Task: estimate the PBE result for an isolated sheet of MoReS4.
Answer: mean distance to the nearest neighbour 2.397 Å, height between the outermost atoms 3.267 Å, lattice constant a 3.142 Å, lattice constant b 5.563 Å and mean distance from the S site to its 3 nearest neighbours 2.415 Å

Q: What does PBE give for rhombohedral ordered CdS0.6Te0.4 (R3m, No. 160)?
A: The lowest optical phonon at the zone centre (negative if imaginary) is 21.11 cm⁻¹.